First-principles data

When NaAuSe [Cmme] is calculated with DFT (r2SCAN), the lowest zone-centre optic mode frequency (negative when imaginary) is 46.10 cm^-1.
When Ti4VN4 [I4/m] is calculated with DFT (PBEsol), the lowest zone-centre optic mode frequency (negative when imaginary) is 243.0 cm^-1.